[DFT (PBEsol)] CaPtGe (P213), (001) surface, 9.6 Å slab: surface energy = 1.2 J/m2